First-principles data

When MgO (Fm-3m) is measured, the electronic permittivity is 3 (from n squared) and the refractive index is 1.736 (mean index).
Q: What does GGA-PBE give for B1 magnesium monoxide?
A: The one-third of the trace of the high-frequency dielectric tensor is 3.240, the directionally averaged long-wavelength refractive index is 1.800 and the refractive index difference n_e − n_o is 0.000.

Task: estimate the MACE-MPA-0 (machine-learned potential) result for beta-gallium sesquioxide (under biaxial strain of +1.5% in the (010) plane).
Answer: strain energy 4.562 meV atom⁻¹ and average in-plane stress (tensile positive) 4.381 GPa

Q: What does GGA-PBE give for MoP (P-6m2) (+2.4% biaxial strain in the (0001) plane, other dimensions held)?
A: The lowest zone-centre optic mode frequency (negative when imaginary) is 352.9 cm⁻¹.

Task: estimate the GGA-PBE result for Zr2TiC3 (zirconium titanium carbide) (P-3m1).
Answer: density of electronic states g(E) within roughly 0.2 eV on either side of the Fermi level 0.154 states/eV per atom, free-carrier plasma energy averaged over all directions 3.284 eV, ħω_p,ab 3.225 eV, bare c-axis plasma frequency ω_p,c 3.400 eV, bulk resistivity × MFP, directional mean 28.48 10⁻¹⁶ Ω m² and ρ_0λ within the basal plane 30.14 10⁻¹⁶ Ω m²

Q: What does GW (G₀W₀@PBE) give for ordered Hf0.5Ti0.5O2 (P-4m2) (with the lattice vectors of HfSnO4)?
A: The theoretical minimum vertical band gap is 3.807 eV.

Q: What does MACE-MPA-0 (machine-learned potential) give for TiSi3C4 (P-4m2)?
A: The cell volume per atom is 11 A^3/atom.

Q: What does PW91 give for CuPt-ordered In2PAs (R3m) (-1.5% biaxial strain in the (0001) plane) (remark: without LO-TO splitting)?
A: The maximum zone-center phonon frequency (no LO-TO splitting) is 297 cm⁻¹.

Q: What does GGA-PBEsol give for Cs2Se (dicesium selenide) (Pnma) (Pnma starting geometry)?
A: The E − E(Fdd2) is -63.47 meV atom⁻¹.

Q: What does r²SCAN give for hexagonal La2O3 (P-3m1) (-4.5% biaxial strain in the (11-20) plane, other dimensions held)?
A: The directionally averaged hole effective mass (harmonic mean) is 1.240 m_e.

Measurements on PbTiO3 (Pm-3m) find a = 3.96 Å (cubic perovskite). Measurements on PbTiO3 (P4mm) find a density of 7.9 g/cm³ (single crystal).
Task: estimate the GGA-PBE result for cubic PbTiO3 (Pm-3m).
Answer: length of lattice vector a 3.969 Å, density 8.051 g/cm3 and mean NN distance 2.149 Å

Task: estimate the revPBE result for fluorite-type CoSi2 (Fm-3m) (-0.75% biaxial strain in the (110) plane).
Answer: density of electronic states g(E) within roughly 0.2 eV on either side of the Fermi level 0.356 states/eV per atom, mean Fermi speed 7.219 10⁵ m/s, strain energy 1.450 meV atom⁻¹ and average in-plane stress (tensile positive) -2.330 GPa

Task: estimate the GGA-PBEsol result for Ge7Si5 (P3m1).
Answer: theoretical band gap E_g 0.5 eV